Calculated properties

Within r²SCAN, interstitial O near the interface of SiO2 on Si(001) (model 3) (2.4 Å into the amorphous SiO2 from interface 1, bonded to 2 Si at charge 0, bonded to 2 Si at charge -2) (remark: one site in one model; shallow levels aren't counted; the defect moves or rebonds away from this site; its depth differs with its charge) is found to have a stable charge state at the Si VBM of 0.00 e and a stable charge state at the Si CBM of -2 e.